Calculated properties

Within DFT (PBEsol), the (100) surface of Ag5Ga4 (space group I4/mmm) (9.9 Å film) is found to have a surface energy of 0.9 J/m2.

Within PET-OMat-S (machine-learned potential), the (11-20) SrZn2In surface (space group R3m, rhombohedral) (film thickness 6.6 Å) is found to have a surface energy of 0.6 J/m2.

Within DFT (PBEsol), the (10-10) surface of HfV2B6 (space group P6/mmm) (18.2 Å film) is found to have a surface energy of 3.7 J/m2.

Within HSE06 hybrid DFT, the (010) Zr2Ta3Ge4 surface (space group P2_1/c, monoclinic) (film thickness 6.9 Å) (remark: doubtful: it includes the strain energy of another functional's geometry) is found to have a surface energy of 2.3 J/m2.